DFT results

According to HSE06, K2Mg(CO3)2 in R-3m has a magnetic moment per atom of 0.00 μB per atom. According to r2SCAN+D4, nitronium nitrate (N2O5) in P63/mmc has a magnetic moment per atom of 0.00 μB per atom. According to PBEsol, PdPtCuGa intermetallic in P4/nmm has a magnetic moment per atom of 0.00 μB per atom. At the r2SCAN level, LiBeSb in P63mc shows a magnetic moment per atom of 0.00 μB per atom. According to r2SCAN+rVV10, Cs3Na2GeAs3 in P-62m has a magnetic moment per atom of 0.00 μB per atom. At the r2SCAN+rVV10 level, BiAlB2S6 in P1 shows a magnetic moment per atom of 0.00 μB per atom. According to PBEsol, Cs2Pd3Bi3 in P-6m2 has a magnetic moment per atom of 0.00 μB per atom. According to HSE06, PdTl6O2 (palladium thallium oxide) in P-31m has a magnetic moment per atom of 0.00 μB per atom. At the r2SCAN+rVV10 level, In2SeS in C2/c shows a magnetic moment per atom of 0.00 μB per atom. At the r2SCAN level, Na2Ge2O5 in P4/nmm shows a magnetic moment per atom of 0.00 μB per atom. At the r2SCAN+rVV10 level, Ta4VRu3 intermetallic in P4/mmm shows a magnetic moment per atom of 0.00 μB per atom. According to r2SCAN+rVV10, Li4Ta2O5 (lithium tantalum oxide) in Pmma has a magnetic moment per atom of 0.00 μB per atom. According to r2SCAN, Y3PaC2H4 in P-3m1 has a magnetic moment per atom of 0.00 μB per atom. At the r2SCAN level, hexagonal Na3Sb shows a magnetic moment per atom of 0.00 μB per atom. According to r2SCAN, YP2O6F in I-42d has a magnetic moment per atom of 0.00 μB per atom. According to PBEsol, La2MgTl intermetallic in Fm-3m has a magnetic moment per atom of 0.00 μB per atom. At the r2SCAN+rVV10 level, Sc3RhC4 in Immm shows a magnetic moment per atom of 0.00 μB per atom. According to r2SCAN, CaY2Te2Br4 in C2/m has a magnetic moment per atom of 0.00 μB per atom. According to PBEsol, K2Pb2Se3 (potassium lead selenide) in R3 has a magnetic moment per atom of 0.00 μB per atom. According to r2SCAN+rVV10, K4GeSe4 in Pnma has a magnetic moment per atom of 0.00 μB per atom. According to r2SCAN, Cu2CdBr4 in I-4 has a magnetic moment per atom of 0.00 μB per atom. At the r2SCAN level, Sc2Rh3Zn intermetallic in P-3m1 shows a magnetic moment per atom of 0.00 μB per atom. According to HSE06, AlN (aluminum nitride) in P6_3/mmc has a magnetic moment per atom of 0.00 μB per atom. According to r2SCAN+D4, NbSeCl in P-3m1 has a magnetic moment per atom of 0.00 μB per atom. According to r2SCAN, ZrAgGe (zirconium silver germanide) in P4/nmm has a magnetic moment per atom of 0.00 μB per atom. According to PBEsol, LaIr2Ge2 in I4/mmm has a magnetic moment per atom of 0.00 μB per atom. At the r2SCAN level, ScZrCoPt intermetallic in F-43m shows a magnetic moment per atom of 0.00 μB per atom. According to r2SCAN, MgPtGa2 intermetallic in Fm-3m has a magnetic moment per atom of 0.00 μB per atom. According to r2SCAN, Ca2C3 (calcium carbide) in C2/m has a magnetic moment per atom of 0.00 μB per atom. According to r2SCAN, CoIrB2 (cobalt iridium boride) in P-6m2 has a magnetic moment per atom of 0.00 μB per atom. At the r2SCAN level, CaMgCd intermetallic in Pnma shows a magnetic moment per atom of 0.00 μB per atom. According to r2SCAN, Rb5As4 (rubidium arsenide) in C2/m has a magnetic moment per atom of 0.00 μB per atom.